Calculated properties

GGA-PBEsol run on carbon adatom on molybdenum (100) (remark: the same calculation in r2SCAN+rVV10 missed its lab check on barriers; probably depends on the cell's size) finished: hopping diffusion barrier in the easiest direction = 1.851 eV, hopping diffusion barrier in the second easiest direction = 1.874 eV
rev-vdW-DF2 run on single Zn adatom on one-layer WSe2 (remark: the same calculation in r2SCAN+rVV10 missed its lab check on barriers) finished: hopping diffusion barrier in the easiest direction = 0.013 eV
RPBE run on a single Na adatom on bare TiN(100) (remark: the same calculation in r2SCAN+rVV10 missed its lab check on barriers; the program warned about an electronic state) finished: hopping diffusion barrier in the easiest direction = 0.055 eV
r2SCAN+rVV10 run on chlorine adatom on rhodium (111) (remark: this method missed its lab check on barriers; the slab's magnetism may be an artefact) finished: hopping diffusion barrier in the easiest direction = 0.159 eV
GGA-PBEsol run on W monomer on Cu(111) with a quarter of the first-layer atoms replaced by Ta (remark: not checked against measurements; the adatom is metastable, as it's lower once it enters or rearranges the surface; it may sink or react before it hops; the adatom is partly embedded, or the surface buckles under it; the added element's arrangement is assumed) finished: hopping diffusion barrier in the easiest direction = 0.545 eV, barrier for exchange with a surface atom = 0.961 eV
GGA-PBEsol run on indium adatom on rhenium (0001) (remark: the same calculation in r2SCAN+rVV10 missed its lab check on barriers) finished: hopping diffusion barrier in the easiest direction = 0.098 eV
r2SCAN+rVV10 run on manganese adatom on niobium (100) (remark: this method missed its lab check on barriers; functionals disagree on its spin) finished: hopping diffusion barrier in the easiest direction = 0.860 eV
RPBE run on a single Ag adatom on Al(111) under 1.5% of biaxial compression (remark: not checked against measurements) finished: hopping diffusion barrier in the easiest direction = 0.065 eV
GGA-PBEsol run on a single P adatom on Zr(0001) (remark: the same calculation in r2SCAN+rVV10 missed its lab check on barriers) finished: hopping diffusion barrier in the easiest direction = 0.275 eV
r2SCAN+rVV10 run on hafnium adatom on iron (100) (remark: this method missed its lab check on barriers) finished: hopping diffusion barrier in the easiest direction = 0.426 eV, barrier for exchange with a surface atom = 0.834 eV
RPBE run on single adsorbed gallium atom on bare (0001)-oriented theta-TaN terminated by its tantalum plane (remark: the same calculation in r2SCAN+rVV10 missed its lab check on barriers) finished: hopping diffusion barrier in the easiest direction = 0.189 eV
r2SCAN+rVV10 run on a single Ta adatom on Zn(0001) (remark: this method missed its lab check on barriers) finished: hopping diffusion barrier in the easiest direction = 0.945 eV
r2SCAN+rVV10 run on a single Al adatom on monolayer WS2 under 3% of biaxial tension (remark: this method missed its lab check on barriers; the program warned about an electronic state; may depend on the cell and k-mesh) finished: hopping diffusion barrier in the easiest direction = 0.280 eV
r2SCAN+rVV10 run on lone Mn atom adsorbed on Ru(0001) with both in-plane lattice constants expanded by 1.5% (remark: not checked against measurements) finished: hopping diffusion barrier in the easiest direction = 0.178 eV
RPBE run on tungsten adatom on hafnium (0001) (remark: the same calculation in r2SCAN+rVV10 missed its lab check on barriers; the program warned about an electronic state; functionals disagree on its spin; the slab's magnetism may be an artefact) finished: hopping diffusion barrier in the easiest direction = 0.126 eV, barrier for exchange with a surface atom = 1.088 eV
HSE06//r2SCAN+rVV10 run on single Cl adatom on clean MgO(100) (remark: the same calculation in r2SCAN+rVV10 missed its lab check on barriers) finished: hopping diffusion barrier in the easiest direction = 0.520 eV
RPBE run on nitrogen adatom on iridium (110) (remark: the same calculation in r2SCAN+rVV10 missed its lab check on barriers) finished: hopping diffusion barrier in the easiest direction = 0.962 eV, hopping diffusion barrier in the second easiest direction = 1.334 eV
r2SCAN+rVV10 run on single N adatom on clean GaAs(110) (remark: this method missed its lab check on barriers; the adatom is metastable, as it's lower once it enters or rearranges the surface; it may sink or react before it hops; a lower route may have been missed) finished: hopping diffusion barrier in the easiest direction = 1.334 eV
HSE06//r2SCAN+rVV10 run on a single Ru adatom on Si(100)-(2×1), with one H on each dimer atom (remark: the same calculation in r2SCAN+rVV10 missed its lab check on barriers; the adatom is metastable, as it's lower once it enters or rearranges the surface; it may sink or react before it hops; it lies within the top layers, so is no ordinary adatom; functionals disagree on its spin) finished: hopping diffusion barrier in the easiest direction = 0.964 eV, hopping diffusion barrier in the second easiest direction = 1.354 eV
GGA-PBEsol run on a single Al adatom on diamond(111), with one H on each top C atom (remark: the same calculation in r2SCAN+rVV10 missed its lab check on barriers; a lower point lies beside this saddle) finished: hopping diffusion barrier in the easiest direction = 0.013 eV
rev-vdW-DF2 run on single Sn adatom on clean ZrN(100) (remark: the same calculation in r2SCAN+rVV10 missed its lab check on barriers; the program warned about an electronic state) finished: hopping diffusion barrier in the easiest direction = 1.229 eV
r2SCAN+rVV10 run on single N adatom on clean RuO2(110) (remark: this method missed its lab check on barriers; the adatom is metastable, as it's lower once it enters or rearranges the surface; the slab's magnetism may be an artefact) finished: hopping diffusion barrier in the easiest direction = 1.592 eV, hopping diffusion barrier in the second easiest direction = 1.689 eV
r2SCAN+rVV10 run on Co monomer on Ta(110) with a quarter of the first-layer atoms replaced by Ga (remark: not checked against measurements; the added element's arrangement is assumed) finished: hopping diffusion barrier in the easiest direction = 0.996 eV, barrier for exchange with a surface atom = 0.804 eV
GGA-PBEsol run on P (isolated adatom) on HfO2 (monoclinic, bare (-111) face) (remark: the same calculation in r2SCAN+rVV10 missed its lab check on barriers) finished: hopping diffusion barrier in the easiest direction = 1.162 eV, hopping diffusion barrier in the second easiest direction = 1.165 eV
rev-vdW-DF2 run on single Sb adatom on clean InP(110) (remark: the same calculation in r2SCAN+rVV10 missed its lab check on barriers) finished: hopping diffusion barrier in the easiest direction = 0.283 eV, hopping diffusion barrier in the second easiest direction = 1.030 eV